In8P3Sb5 (R3m), neutral P vacancy (site 3 of 3), 48-atom cell / PBEsol+D3(BJ) / calculated E_LUMO − E_HOMO 0.000 eV